Simulation summary

According to LDA, a neutral Pd interstitial in PdNiCuIn2 (P3m1) (30-atom cell, from the pure elements) (remark: doubtful: it includes the strain energy of another functional's geometry) has a formation energy of -1.82 eV.